monoclinic Zn4Au2Ca3 (space group No. 12) by r2SCAN => electric field gradient Vzz at Au 25.7 ×10²¹ V/m², asymmetry parameter η of the Au EFG tensor 0.04, magnitude of the Au quadrupole coupling constant 340 MHz, highest NQR transition frequency for Au 170 MHz
monoclinic TcHg2I8 (space group No. 12) by r²SCAN+rVV10 => electric field gradient Vzz at Hg 19.4 ×10²¹ V/m², asymmetry parameter η of the Hg EFG tensor 0.85, magnitude of the Hg quadrupole coupling constant 182 MHz, highest NQR transition frequency for Hg 101 MHz
Pnma BaCO3(101) on I-43d Bi4Ge3O12(100) by r²SCAN+rVV10 with HSE06 band edges (remark: this method missed its lab check) => band offset CBM(film) − CBM(substrate) 2.18 eV
cubic SnPb3Te4 (space group No. 221) by HSE06 + spin-orbit coupling => intrinsic charge-carrier density (ni, 300 K) 4.1e+18 cm^-3, intrinsic charge-carrier density (ni, 600 K) 9.2e+18 cm^-3, intrinsic charge-carrier density (ni, 900 K) 1.9e+19 cm^-3
trigonal GaCuSe2 (space group No. 156) by r2SCAN => root-mean-square displacement of copper along the c axis at 298 K 0.139 Å, u_rms,⊥c(Cu, 298 K) 0.135 Å, root-mean-square displacement of gallium along the c axis at 298 K 0.100 Å, u_rms,⊥c(Ga, 298 K) 0.107 Å, root-mean-square displacement of selenium along the c axis at 298 K 0.097 Å, u_rms,⊥c(Se, 298 K) 0.108 Å
monoclinic ZnAu2Ag2 (space group No. 15) by r2SCAN => electric field gradient Vzz at Au -4.87 ×10²¹ V/m², asymmetry parameter η of the Au EFG tensor 0.88, magnitude of the Au quadrupole coupling constant 64.4 MHz, highest NQR transition frequency for Au 36.1 MHz
hexagonal ZnCuBa2 (space group No. 194) by r²SCAN+rVV10 => shortest Ba–Cu bond length 3.36 Å
NaNiUS4 (space group P21/m) by r2SCAN => electric field gradient Vzz at Na 0.32 ×10²¹ V/m², asymmetry parameter η of the Na EFG tensor 0.87, magnitude of the Na quadrupole coupling constant 0.814 MHz, highest NQR transition frequency for Na 0.456 MHz, electric field gradient Vzz at Ni 6.23 ×10²¹ V/m², asymmetry parameter η of the Ni EFG tensor 0.55